DFT results

compound	space group	system	theory	remark	result
orthorhombic Sc₂PbS₄	Pnma	+1% [001] uniaxial strain	PBE	-	strain energy 0.567 meV/atom; σ_uniaxial (tensile > 0) 0.887 GPa
rhombohedral ordered ScIn₀.₅Ga₀.₅O₃	R3	R3-type order, 46% pairs of dissimilar atoms	MACE-MPA-0 (machine-learned potential)	-	E_rel (reference: R3 ordering, 54% unlike pairs) 0.212 meV/atom
Eu2IrZn2Al9	Cmcm	-	PBE+U	-	enthalpy of formation -0.34 eV atom⁻¹
orthorhombic ordered Sc₀.₇₅In₀.₂₅N	Pmmm	-	rev-vdW-DF2	-	theoretical lowest direct band-gap energy E_dir 0.703 eV
CsCl-type RuV	-	-	PBE	-	near-Fermi-level density of states (DOS, window half-width ≈ 0.2 eV) 1.643 states/eV per atom; mean magnitude of the group velocity on the Fermi surface 2.890 10⁵ m/s; Hill-averaged shear modulus G_H 81.42 GPa; Hill-averaged Young's modulus 220.5 GPa; elastic stiffness constant C11 328.9 GPa; elastic stiffness constant C12 212.7 GPa
monoclinic ordered In₀.₇₅Ga₀.₂₅N	Pm	-	MACE-MPA-0 (machine-learned potential)	-	enthalpy of formation -0.08 eV atom⁻¹
thortveitite-type In₂Si₂O₇	-	+2.25% (100) biaxial strain, out-of-plane dimension fixed	PBE	doubtful	m_h* (harmonic average over directions) 7.468 m0
tetragonal Ca₂TiGeN₄	I4̄	under biaxial strain of -2% in the (001) plane	PBEsol	-	theoretical bandgap energy 2.84 eV